{"formula": "Mn2InO4", "sg": "R3m, #160", "xc": "r2SCAN+U", "site magnetic moment (max.) [Bohr magnetons]": 4.03, "volume magnetization μ0M [T]": 0.00}
{"formula": "ZrCr4As2", "sg": "P4_2/mnm, #136", "xc": "r²SCAN", "V/N [Å3/atom]": 15.8}